Compound & Case & Functional & Remark & Bader charge on Ir in the ground state [e] & Bader charge on Ir in the core-hole state, including the charge of the hole [e] \\
\hline
bare Ir(111) surface & surface Ir atom (bonded to 9 Ir, and to C and Al of the adsorbate; 0.2 Å above the adsorbate-free surface's top heavy atom; one of 2 alike) beside intact adsorbed AlEt3, coverage 0.98 × 10¹⁴ cm⁻² & r²SCAN on r²SCAN+rVV10 geometries & partly dissociated, with a bond stretched by over 18% & -0.22 & -0.34 \\